First-principles data

## Sr3In2Sn3 [Cmcm, No. 63]
r2SCAN meta-GGA results
interband ε2 (0.5 eV): 43
interband ε2 (0.75 eV): 31
interband ε2 (1 eV): 24
interband ε2 (1.25 eV): 18
interband ε2 (1.5 eV): 17
interband ε2 (2 eV): 25

## Ag2AuAlF6 [C2/m, No. 12]
r2SCAN meta-GGA results
nearest neighbours (Al–F): 1.79 Å
nearest neighbours (Au–F): 2.03 Å
nearest neighbours (Ag–F): 2.31 Å

## Zr6Pb2O [P4/mnc, No. 128]
r2SCAN meta-GGA results
states at the Fermi level: 0.56 per eV per atom

## Li5NAt2 [Immm, No. 71]
r2SCAN meta-GGA results
mean Bader basin volume (Li): 4.1 Å³
mean Bader basin volume (N): 37.3 Å³
mean Bader basin volume (At): 58.4 Å³

## MnZr(BO3)2 [R-3]
r2SCAN+U results
field gradient Vzz (Mn): -1.35 ×10²¹ V/m²
field gradient's asymmetry (Mn): 0.00
quadrupole coupling size (Mn): 10.8 MHz
highest NQR line (Mn): 3.24 MHz
field gradient Vzz (Zr): -4.66 ×10²¹ V/m²
field gradient's asymmetry (Zr): 0.00

## Ba2MnInSe5 [Cmc21, No. 36]
r2SCAN+rVV10 results
plasma frequency: 1.08 eV
rms Fermi velocity: 2.07 ×10⁵ m/s
resistivity times mean free path: 91.3 ×10⁻¹⁶ Ω m²
lowest plasma frequency: 0.41 eV
highest plasma frequency: 1.64 eV
resistivity times mean free path along best axis: 40.6 ×10⁻¹⁶ Ω m²

## Rb3Bi2ScSe6 [C2/m]
r2SCAN+rVV10 results
electrons per atom (filled shells, Rb 4p): 6.0
band centre from the valence band top (filled shells, Rb 4p): -10.80 eV
electrons per atom (filled shells, Bi 6s): 2.0
band centre from the valence band top (filled shells, Bi 6s): -9.86 eV
electrons per atom (filled shells, Bi 6p): 2.2
electrons per atom (filled shells, Sc 3d): 1.5

## inverse perovskite Lu3InN
r2SCAN meta-GGA results
absorption of a small sphere in water (400 to 700 nm): 12 μm²/μm³
absorption of a small sphere in water (700 to 1350 nm): 1.5 μm²/μm³

## Rb2Ni3Te4 [Fmmm, No. 69]
r2SCAN+rVV10 results
volume: 28.4 Å³/atom

## Cu2SnCl6 [R3]
HSE06 hybrid DFT results
theoretical least direct gap: 2.18 eV
theoretical band gap with spin-orbit coupling: 2.11 eV
theoretical least direct gap with spin-orbit coupling: 2.12 eV

## Y4PdIn [F-43m]
r2SCAN meta-GGA results
nearest neighbours (Y–Pd): 2.88 Å
nearest neighbours (Y–In): 3.25 Å

## Rb2Ag2ZrSeS3 [P1, No. 1]
r2SCAN+rVV10 results
mean Bader basin volume (Rb): 28.5 Å³
mean Bader basin volume (Ag): 22.5 Å³
mean Bader basin volume (Zr): 14.0 Å³
mean Bader basin volume (Se): 36.0 Å³
mean Bader basin volume (S): 32.0 Å³

## Ba2Pt6SiSb [C2/m]
r2SCAN meta-GGA results
interband ε2 (3 eV): 11
interband ε2 (5 eV): 5.3

## Zr3AuN [Pm-3m, No. 221]
r2SCAN meta-GGA results
elastic constant (C11): 318 GPa
elastic constant (C12): 95.7 GPa
elastic constant (C44): 66.3 GPa

## SrBiGaO4 [Cmcm]
r2SCAN meta-GGA results
shear modulus: 25.6 GPa
Young's modulus: 69.6 GPa
Poisson ratio: 0.36
density: 6.41 g/cm³
hydrostatic bulk modulus: 76.3 GPa
universal anisotropy index: 3.2

## MnSc3Hf3N8 [R-3m, No. 166]
r2SCAN meta-GGA results
states at Fermi level with spin-orbit coupling: 0.11 per eV per atom
cohesive energy with spin-orbit coupling: 6.56 eV/atom

## C14H10N6O4Zn [Cc, No. 9]
r2SCAN+rVV10 results
mean Bader charge (Zn): 1.39 e
mean Bader charge (C): 0.36 e
mean Bader charge (O): -1.25 e
mean Bader charge (N): -0.54 e
mean Bader charge (H): 0.18 e

## In3PuBr6 [P21/c]
r2SCAN+U results
sizes of spin moments (with spin-orbit coupling, Pu): 4.64 μB
net spin moment (with spin-orbit coupling): 4.85 μB per formula unit

## KCaVBr6 [C2/c, No. 15]
r2SCAN+U+rVV10 shifted to the HSE06 gap results
refractive index at 589 nm (nearly perpendicular to the ab plane): 1.83
refractive index at 589 nm (along b): 1.85
refractive index at 589 nm (at 4° from a): 1.85

## YSc2Pt [Immm, No. 71]
r2SCAN meta-GGA results
mean Bader charge (Y): 1.34 e
mean Bader charge (Pt): -2.78 e

## Ag2GeSbS4 [Pmn21, No. 31], antimony-121 Mössbauer spectra
r2SCAN meta-GGA results
isomer shift against InSb (Sb): -5.88 mm/s
quadrupole coupling (Sb): 18.96 mm/s
field gradient Vzz (Sb): -43.2 ×10²¹ V/m²
field gradient's asymmetry (Sb): 0.43

## ScGaF6 [Fm-3m, No. 225]
r2SCAN meta-GGA results
distance to the next conduction band: 0.00 eV
hole mass: 3.7 m_e
hole density of states mass: 17 m_e
effective density of valence states at 300 K: 1.7e+21 per cm³
distance to the next valence band: 0.00 eV

## UIBrF [R3m]
r2SCAN+rVV10 results
net moment: 0.75 μB/atom

## Cr3TeI7 [P3m1, No. 156]
HSE06 hybrid DFT results
sizes of the largest moments within atomic spheres (Cr): 3.27 μB
sizes of the largest moments within atomic spheres (Te): 0.35 μB
sizes of the largest moments within atomic spheres (I): 0.10 μB